Simulation summary

Q: What does r2SCAN give for a neutral vacant Hf site (site 2 of 2) in hafnium zirconium nitride Hf3Zr4N7 (C2/m, No. 12) (42-atom simulation cell, with respect to the elemental phases)?
A: The formation energy is 2.49 eV.

Task: estimate the r2SCAN+rVV10 result for a neutral vacant Fe site (site 2 of 4) in Mg-Ta-Fe compound MgTa3Fe8 (P3m1, No. 156) (36-atom simulation cell, with respect to the elemental phases) (remark: doubtful: it includes the strain energy of another functional's geometry).
Answer: formation energy 2.25 eV

Q: What does HSE06 give for a neutral Cu vacancy (site 1 of 3) in Sr2Cu4Ga3Sn (P-4m2) (30-atom cell, from the pure elements) (remark: doubtful: it includes the strain energy of another functional's geometry)?
A: The formation energy is 0.55 eV.

Q: What does TPSS give for a neutral vacant Al site in indium gallium aluminum nitride InGaAlN3 (P3m1, No. 156) (24-atom simulation cell, with respect to the elemental phases) (remark: doubtful: it includes the strain energy of another functional's geometry)?
A: The formation energy is 8.42 eV.

Task: estimate the BEEF-vdW result for a neutral vacant Zn site in Ca-Rh-Zn compound Ca2Rh3Zn (R-3m, No. 166) (24-atom simulation cell, with respect to the elemental phases) (remark: doubtful: it includes the strain energy of another functional's geometry).
Answer: formation energy 2.00 eV

Task: estimate the SevenNet-0 (machine-learned potential) result for a neutral Al vacancy in Co2AlGe (P4/mmm) (32-atom cell, from the pure elements) (remark: doubtful: it relaxed to a cell whose proportions differ from the given one's by over 8%).
Answer: formation energy 1.43 eV

Q: What does r2SCAN+SOC give for a neutral vacant Cd site (site 4 of 5) in ordered Cd0.625Zn0.375Se (Cm, No. 8) (32-atom simulation cell, with respect to the elemental phases) (remark: doubtful: it includes the strain energy of another functional's geometry)?
A: The formation energy is 3.50 eV.

Q: What does PBEsol give for the neutral Si self-interstitial in ordered YIr2Ge0.5Si1.5 (P-4m2, No. 115) (30-atom simulation cell, with respect to the elemental phases)?
A: The formation energy is 1.89 eV.

Q: What does r2SCAN give for a neutral Ba vacancy (site 2 of 2) in Ba2AuSi (R3m) (28-atom cell, from the pure elements)?
A: The formation energy is 2.15 eV.

Q: What does PBEsol give for a neutral Ta-on-Mo antisite (site 2 of 5) in TaWMo14 (P4/mmm) (32-atom cell, from the pure elements)?
A: The formation energy is -0.55 eV.

Q: What does r2SCAN+rVV10 give for a neutral vacant Ce site (17-fold site) in cerium iron boride Ce5Fe2B6 (R-3m, No. 166) (52-atom simulation cell, with respect to the elemental phases) (remark: doubtful: this method may have relaxed the cell to another structure than the given one)?
A: The formation energy is 1.88 eV.

Task: estimate the MACE-MPA-0 (machine-learned potential) result for a neutral vacant Au site (next to 8 Au and 4 Nb) in Nb-Au-Ag compound NbAu4Ag (P4/mmm, No. 123) (24-atom simulation cell, with respect to the elemental phases).
Answer: formation energy 1.42 eV

Q: What does PBEsol give for neutral antisite P on the Al sublattice (site 4 of 5) in InAl5P3Sb3 (P3m1, No. 156) (48-atom simulation cell, with respect to the elemental phases) (remark: doubtful)?
A: The formation energy is 1.63 eV.

Task: estimate the r2SCAN result for a neutral vacant Ge site (site 1 of 4) in ordered Sn0.5Ge0.5Se (Cm, No. 8) (48-atom simulation cell, with respect to the elemental phases).
Answer: formation energy 0.00 eV

Q: What does r2SCAN give for a neutral Cu interstitial in Ca6TiO8 (Fm-3m) (30-atom cell, from the pure elements) (remark: doubtful)?
A: The formation energy is 2.94 eV.

Q: What does TM give for a neutral Zr-on-Nb antisite in ZrNbO4 (C2/m) (36-atom cell, from the pure elements) (remark: doubtful: it includes the strain energy of another functional's geometry)?
A: The formation energy is -2.36 eV.

Q: What does r2SCAN+SOC give for a neutral vacant Sr site in strontium gold fluoride SrAuF4 (I4/mcm, No. 140) (24-atom simulation cell, with respect to the elemental phases) (remark: doubtful: it includes the strain energy of another functional's geometry)?
A: The formation energy is 8.49 eV.

Q: What does rMS-RPBEl give for a neutral O vacancy (6-fold site) in Ba6HfO8 (Fm-3m) (30-atom cell, from the pure elements) (remark: doubtful: it includes the strain energy of another functional's geometry)?
A: The formation energy is 6.38 eV.

Q: What does MACE-MPA-0 (machine-learned potential) give for a neutral Ru-on-Rh antisite (site 2 of 2) in Ru2Rh3CoAl6 (I4/mmm) (24-atom cell, from the pure elements)?
A: The formation energy is 0.74 eV.

Q: What does LDA give for a neutral Pb-on-Te antisite (site 3 of 4) in Pb5SnS2Te4 (Pm) (24-atom cell, from the pure elements) (remark: doubtful: it includes the strain energy of another functional's geometry)?
A: The formation energy is 2.21 eV.

Task: estimate the PBEsol+D3(BJ) result for the neutral As self-interstitial in ordered Ga0.25Al0.75As0.625Sb0.375 (Cm, No. 8) (48-atom simulation cell, with respect to the elemental phases) (remark: doubtful: it includes the strain energy of another functional's geometry).
Answer: formation energy 2.13 eV

Task: estimate the r2SCAN result for a neutral vacant Se site (site 1 of 3) in SrAg2SiSSe3 (P1, No. 1) (32-atom simulation cell, with respect to the elemental phases).
Answer: formation energy 2.04 eV

Q: What does r2SCAN give for a neutral Rh vacancy in LaRhGa (P63/mmc) (24-atom cell, from the pure elements)?
A: The formation energy is 1.95 eV.

Task: estimate the HSE06 result for the neutral C self-interstitial in ordered Hf0.5Zr1.5AlC (P3m1, No. 156) (32-atom simulation cell, with respect to the elemental phases) (remark: doubtful: it includes the strain energy of another functional's geometry).
Answer: formation energy 1.37 eV